We ran r²SCAN-D4//ωB97X-D3(BJ) on the gas-phase electron-impact dissociative ionization RhFCl2 + e⁻ → Cl⁺ + RhFCl + 2e⁻ (remark: not checked against measurements) and found that its thermochemical threshold energy at 0 K is 15.62 eV.
We ran DD-r²SCAN on Ag on Si's site in 4H-SiC (space group P63mc) (on the hexagonal site of Si, net spin 2 μB at charge +1 and 3 μB at charge 0) (remark: such values missed their lab check) and found that its vertical emission energy if radiative (electron capture at charge +1) is 2.88 eV, its vertical photoionization energy (electron release from charge 0) is 3.29 eV, its vertical emission energy if radiative (hole capture at charge 0) is 0.21 eV and its vertical photoionization energy (hole release from charge +1) is 0.62 eV.